DFT results

Compound, Symmetry, Method, Result
Na3BiMg2O6, C2/m, r2SCAN + spin-orbit coupling, spin splitting of the valence band 0.00 meV; spin-splitting parameter α of the valence band 0.00 eV Å; energy separation of the spin-split conduction bands 0.00 meV; spin-splitting parameter α of the conduction band 0.00 eV Å
BiHgTeI, P3m1, r2SCAN+rVV10, ΔE(VB1–VB2) 0.86 eV